Calculated properties

1. MnLi₃O₃ [P4₂/mnm]: r2SCAN energy of formation -2.09 eV/atom
2. calcium orthogermanate (Ca₂GeO₄) [Pbam]: r²SCAN+rVV10 energy of formation -2.75 eV/atom
3. Th₅AsSe₄ [Immm]: PBEsol energy of formation -1.57 eV/atom
4. Ca2ScNbO6 [P21/c]: r2SCAN energy of formation -3.42 eV/atom